Computed values

| compound | system | theory | remark | result |
|---|---|---|---|---|
| N2O adsorbed on Mo(110) already carrying 10.7 CO adsorbates per square nanometre | 1.12 nm² cell | RPBE//rev-vdW-DF2 | the same calculation in rev-vdW-DF2 missed its lab check on clean surfaces; an adsorbed state may be short-lived | adsorption energy E_ads (negative = bound) 0.49 eV |
| atomic F adsorbed on Ir(111) precovered with 5.8 O per nm² | 1.03 nm² cell | RPBE//rev-vdW-DF2 | the same calculation in rev-vdW-DF2 missed its lab check on clean surfaces | adsorption energy E_ads (negative = bound) -3.20 eV; change in E_ads with respect to the pristine surface (positive = less strongly bound) -0.02 eV |
| SiH4 on CoSi(100) with mixed Co/Si termination and an iPr-amd precoverage of 1.3 per nm² | 1.56 nm² cell, iPr-amd: N,N'-diisopropylacetamidinate | RPBE//rev-vdW-DF2 | the same calculation in rev-vdW-DF2 missed its lab check on clean surfaces; it may split as it lands | adsorption energy E_ads (negative = bound) -0.27 eV |
| MoOCl4 on the fully Si–H terminated Si(111) surface | coverage 0.87 per nm², intact | HSE06-D3//r2SCAN+rVV10 | not checked against measurements; the program warned about an electronic state; the gap nearly closes, so it's sensitive to the cell and method | adsorption energy (negative if bound) -0.74 eV |
| CH3(ads) on Si-terminated t-MoSi2(112) (I precoverage = 5.6 nm⁻²) | 1.24 nm² cell | rev-vdW-DF2 | this method missed its lab check on clean surfaces; the surface itself rearranges; the search may have missed a lower arrangement of the layer | adsorption energy E_ads (negative = bound) -2.07 eV; change in E_ads with respect to the pristine surface (positive = less strongly bound) 0.77 eV |
| CH3F adsorbate on Ni2Al3(10-11), Al-terminated | - | RPBE//rev-vdW-DF2 | the same calculation in rev-vdW-DF2 missed its lab check | adsorption energy E_ads (negative = bound) -0.01 eV; ΔE_form with CH4, HF and H2 gases as the energy reference 1.20 eV |
| CpHf(NMe2)3/Cu(100), bare surface | coverage 0.99 per nm², intact | r2SCAN+rVV10 | this method missed its lab check | adsorption energy (negative if bound) -1.67 eV |
| acetylacetone (enol) adsorbed on diamond(111), with one H on each top C atom | coverage 1.14 per nm², intact | ωB97M-V//r2SCAN+rVV10 | not checked against measurements | adsorption energy (negative if bound) -0.63 eV |